formula & space group & system & method & density of states within about 0.4 eV of the Fermi energy [states/eV per atom] \\
\hline
C$_8$H$_6$N$_2$O$_2$Te$_4$ & P$\bar{1}$, no. 2 & pressurized to 8 GPa & rVV10 & 0.058 \\